Computed values

Calculations on Si-Ge bond breaking by HF(aq) in SiGe modeled as a SiH₂(GeH₃)-GeH₃ cluster (with 6 extra explicit water molecules and 1 M etchant, via an associative route other than the lowest route identified) with PBE0-D3(BJ)/SMD//B3LYP-D4 (remark: this method missed its lab check; ωB97M-V's barriers for Ge and SiGe are far above those from measured etch rates) yield a Gibbs energy barrier at 25 °C (largest rise from the reactants or any minimum reached first) of 100.9 kJ/mol.

With RPBE//rev-vdW-DF2, we obtain for surface-bound CH₃CH on aluminum-terminated NiAl(100) (remark: the same calculation in rev-vdW-DF2 missed its lab check) a formation energy (against CH4(g) and H2(g)) of 1.37 eV.

With r²SCAN on HSE06 geometries, we obtain for Lu replacing Hf in m-hafnium dioxide (charge +1, spin 1, about C1 symmetry, nucleus: O with 3 Hf at 2.05 to 2.15 Å, 2.66 Å from the atom with the most spin) (remark: a lower, rearranged state exists; the sign means little, as η is near 1) a quadrupole coupling eQVzz/h of ¹⁷O of -1.00 MHz.

Calculations on the reaction CoCl2* + NH3(g) → CoCl2(NH3)* at a top Co atom (originally bonded to 5 O) on CoO(100) at zero adsorbate coverage (1.42 nm² slab cell) with RPBE//r²SCAN+rVV10 (remark: not checked against measurements) yield a reaction energy of the ligand's uptake of -0.25 eV.

With HISS + one-dimensional multiphonon theory with HSE06 coupling, we obtain for a C–C defect pair (C_Ge–C_Ge) in Ge (germanium) (spin magnetic moments of 1 and 0 μB in charge states -1 and -2, respectively) (remark: the spin is unsure; the pair isn't bound at some charges; such values missed their lab check badly, and real capture can be far faster) a direct multiphonon capture cross-section at 300 K (electron capture at charge -1) of 1.2e-15 cm².

With DFT (r2SCAN), we obtain for an H atom (of a hydroxyl; nearest O at 1.073 and 1.34 Å; its O has Zn at 1.91 Å (which has 4 O), In at 2.16 Å (5 O), In at 2.17 Å (6 O)) at interstitial H (charge +1; as a hydroxyl; nearest metals Zn at 2.4 Å, Zn at 2.5 Å, In at 2.6 Å, In at 2.7 Å and In at 2.7 Å) in amorphous oxide of In and Zn in the atomic ratio 1:3 (remark: such values missed their lab check, which had only other elements; a learned potential made the glass) a quadrupole coupling C_Q of ²H of 0.078 MHz and a field-gradient asymmetry η of 0.12.

With HISS, we obtain for Cl on O's site in amorphous In-Ga-Zn oxide (In:Ga:Zn = 1:1:2) (at an O site originally bonded to Zn at 1.97 Å, Zn at 2.07 Å, In at 2.13 Å, In at 2.29 Å) (remark: a learned potential made the glass; not checked against measurements; one site in one model) a Fermi level, counted upwards from the conduction band minimum, at which the ion takes two electrons and parts into a neutral O vacancy and a distant ion (charge +1) of 0.16 eV.

Calculations on an O atom (bonded to 3 Ga; 3.31 Å from the defect) at an O vacancy (charge 0; the missing O was bonded to 3 Ga and 1 Zn; nearest metals Ga at 1.4 Å, Ga at 1.8 Å, Zn at 2.6 Å, Ga at 2.8 Å and Ga at 3.5 Å) in amorphous oxide of Ga and Zn in the atomic ratio 5:1 with LAK on r²SCAN geometries (remark: such values missed their lab check; a learned potential made the glass; includes a lasting rearrangement of the glass) yield a quadrupole coupling C_Q of ¹⁷O of 4.60 MHz.